* Rh(hfac) adsorbed on Rh(100), hfac: hexafluoroacetylacetonate: optB88-vdW//rev-vdW-DF2 (remark: the same calculation in rev-vdW-DF2 missed its lab check; a bond is so stretched that an adsorbate may be little more than its pieces) ΔE$_{form}$, energy zero set by solid Rh and H$_2$O, CH$_4$, HF and H$_2$ gases 8.39 eV
* HCO adsorbed on Ir(111) precovered with 1.9 (EtCp) per nm², 1.61 nm² cell: rev-vdW-DF2 (remark: this method missed its lab check on clean surfaces) formation energy E$_f$ with respect to gaseous CH$_4$, H$_2$O and H$_2$ 1.25 eV
* SiH$_2$Cl on Ni-terminated δ-Ni$_2$Si(100) (b < a < c setting) with 5.7 CO nm⁻² preadsorbed, 1.05 nm² cell: RPBE//rev-vdW-DF2 (remark: the same calculation in rev-vdW-DF2 missed its lab check on clean surfaces; the layer rearranges into a higher form than its reference, and a lower one may exist) formation energy E$_f$ with respect to gaseous SiH$_4$, HCl and H$_2$ -1.04 eV, adsorption energy penalty vs. the clean surface (positive = weaker binding) 0.90 eV
* Hf(HCl)Cp2NCl adsorbed on Hf/N-terminated HfN(100): rev-vdW-DF2 (remark: this method missed its lab check; some starts fell apart, so it may be short-lived) ΔE$_{form}$, energy zero set by solid Hf and CH$_4$, HCl, NH$_3$ and H$_2$ gases 6.11 eV